Calculations on In5GaSb5As [P3m1] with r²SCAN yield a volume per atom of 33 A^3/atom.